Calculated properties

Within WC, the (010) face of monoclinic Mg3SeTe2 (Cc, no. 9) (6.7 Å thin film) is found to have an electron affinity of 3.0 eV.
monoclinic Sc6As2PSb3 (C2/m, no. 12) was studied in hybrid DFT (HSE06), where its computed band gap equals 0.0 eV.
Within vdW-DF3-opt1, monoclinic Ba2HgAsSb (P21/m, no. 11) (remark: doubtful: the gap is so narrow that the bands may be inverted) is found to have an electron effective mass of 0.08 electron masses.
trigonal Ga2BP3 (P3m1, no. 156) was studied in r2SCAN+D3(BJ)-ATM, where its formation energy equals -0.3 eV per atom.
monoclinic YScPt2Ag2 (Pm, no. 6) was studied in r2SCAN+D3(BJ)+SOC, where its density of states within about 0.4 eV of the Fermi level equals 0.459 states/eV per atom.
Within BEEF-vdW, As substituting for S (site 3 of 4) in Ca2GeS4 (P21) (1 in 16) (remark: doubtful: it includes the strain energy of another functional's geometry) is found to have a substitution energy of 2.3 eV.
The (100) face of orthorhombic calcium metaplumbate (CaPbO3) (Pnma, no. 62) (5.9 Å thin film) was studied in DFT (r2SCAN), where its computed band gap equals 1.4 eV.
Within DFT (r2SCAN), Br substituting for Cl (6-fold site) in CsLiCl2 (P4/nmm) (1 in 16) is found to have a lattice constant a of 4.922 Å, a lattice constant c of 9.519 Å, a mean distance from the doped site to its nearest neighbour of 2.514 Å and a change in volume per atom of 1.014 %.
Ba3HfZrO7 (Cmcm) was studied in DFT (PBEsol), where its energy of mixing from Ba3Hf2O7 and Ba3Zr2O7 in the I4/mmm structure equals -0.167 meV/atom.
A neutral zinc vacancy (site 2 of 2) in triclinic BeCd3Zn2Te6 (P1, no. 1) (vs. pure elements, 24 atoms/cell) was studied in DFT (PBEsol), where its formation energy equals 2.2 eV.
Within hybrid DFT (HSE06), a zinc dopant on a magnesium site in tetragonal Mg2In9Ga (P4/mmm, no. 123) (site fraction 1/4) is found to have a substitution energy of 0.5 eV.
Nb2CrFe2Ru (C2/m) was studied in SCAN+rVV10 (remark: doubtful), where its density of states within about 0.4 eV of the Fermi level equals 1.029 states/eV per atom, its spin polarisation near the Fermi level equals -15.61 % and its largest spin moment on one atom equals 1.890 μB.
Within DFT (r2SCAN), tetragonal RuPt2Ni2Al5 (P4mm, no. 99) is found to have a formation energy of -0.8 eV per atom.
The (100) face of monoclinic Mo3IrPt2 (P2/m, no. 10) (9.7 Å thin film) was studied in DFT (r2SCAN), where its surface energy equals 2.5 J/m².
A neutral tungsten vacancy (next to 6 Te) in trigonal W2MoSe2Te4 (P3m1, no. 156) (supercell of 36 atoms) was studied in r2SCAN+rVV10, where its computed gap between filled and empty levels equals 0.000 eV.
Within hybrid DFT (HSE06), a neutral antimony vacancy (9-fold site) in tetragonal Zr2GaSb3 (P-4m2, no. 115) (vs. pure elements, 24 atoms/cell) (remark: doubtful: it includes the strain energy of another functional's geometry) is found to have a formation energy of 3.0 eV.
The (11-20) surface of Sc4Pd2NiZn (R-3m) (4.6 Å film) was studied in DFT (PBEsol), where its surface energy equals 1.3 J/m².
Within hybrid DFT (HSE06), a phosphorus dopant on a sulfur site (site 1 of 3) in hexagonal BeLa3AlS7 (P63, no. 173) (site fraction 1/28) is found to have a computed widest gap near the Fermi level of 1.776 eV, a computed gap between filled and empty levels of 0.819 eV, a net spin moment of the cell of 1 μB and a largest spin moment on one atom of 0.311 μB.
Within DFT (r2SCAN), an iodine dopant on a tellurium site in hexagonal SrPdTe (P63/mmc, no. 194) (site fraction 1/18) (remark: doubtful) is found to have a substitution energy of 1.6 eV.
The (0001) face of rhombohedral Fe4CoGa2 (R-3m, no. 166) (11.6 Å thin film) was studied in DFT (PBEsol), where its surface energy equals 3.0 J/m².
Within DFT (r2SCAN), a neutral I vacancy in Cs2TcBr4I2 (I4/mmm) (36-atom cell) (remark: doubtful: a missing or small moment may come from starting with too little spin, or none) is found to have a density of states within about 0.4 eV of the Fermi level of 0.872 states/eV per atom.
Within hybrid DFT (HSE06), the (110) face of orthorhombic Fr2Ni3S4 (Fmmm, no. 69) (7.6 Å thin film) is found to have a computed band gap of 0.4 eV.
The (101) surface of CaLa4Y (P4/mmm) (10.7 Å film) was studied in r2SCAN+SOC, where its density of states within about 0.2 eV of the Fermi level equals 1.478 states/eV per atom.
β-cristobalite silica (I-42d, no. 122) was studied in r2SCANh, where its computed widest gap near the Fermi level equals 7.342 eV and its computed gap between filled and empty levels equals 7.342 eV. When SiO2 (amorphous, fused silica) is measured, the band gap is 9.0 eV (298 K).
A hafnium dopant on a titanium site in monoclinic titanium trisulfide (TiS3) (P21/m, no. 11) (site fraction 1/8) was studied in PET-MAD-S 1.6+D3(BJ) (machine-learned potential), where its substitution energy equals -0.9 eV.
monoclinic Nb2WSiGe5 (C2, no. 5) was studied in DFT (r2SCAN), where its mean distance from Si to its 14 nearest neighbours equals 2.905 Å and its mean distance from Ge to its 14 nearest neighbours equals 2.918 Å.
Within mBEEF, the neutral oxygen interstitial in tetragonal Ta5Mo (P4/mmm, no. 123) (supercell of 24 atoms) is found to have a density of states within about 0.4 eV of the Fermi level of 0.959 states/eV per atom.
The (10-11) surface of RaCa2As2 (P-3m1) (11.2 Å film) was studied in hybrid DFT (HSE06), where its computed band gap equals 1.8 eV.
Within r2SCAN50, cubic MnHfF6 (Fm-3m, no. 225) is found to have a computed widest gap near the Fermi level of 10.05 eV, a computed gap between filled and empty levels of 10.05 eV and a largest spin moment on one atom of 4.541 μB.
A neutral arsenic vacancy (site 5 of 6) in trigonal GaAlAs2 (P3m1, no. 156) (supercell of 48 atoms) was studied in hybrid DFT (HSE06), where its computed gap between filled and empty levels equals 0.000 eV.
Within DFT (r2SCAN), the (010) face of double perovskite Ca2AlTaO6 (5.4 Å thin film) is found to have a computed band gap of 3.8 eV.
Within HSE06@PBE, orthorhombic CaCl2 (Pnnm) is found to have a computed widest gap near the Fermi level of 7.128 eV and a computed gap between filled and empty levels of 7.128 eV. Measurements on it find a band gap of 10.5 eV (single crystal, XPS and quantum yield).